First-principles data

At the r2SCAN+rVV10 level, the etch step CCl4(g) → CCl3 (on 1 Sr) + Cl (on 2 Sr), where the CCl3 is held only through its Cl, with no bond from its C to the surface (CCl4 breaking its C-Cl bond) on bare tetragonal SrTiO3(001), SrO-ended (1.21 nm² cell) (remark: a structure isn't fully relaxed) shows a Bader charge of the reacting Sr atom at the transition state of 1.64 e, a Bader charge of the reacting O atom at the transition state of -1.30 e, a Bader charge of the reacting C atom at the transition state of 0.37 e and a Bader charge of the reacting Cl atom at the transition state of -0.82 e.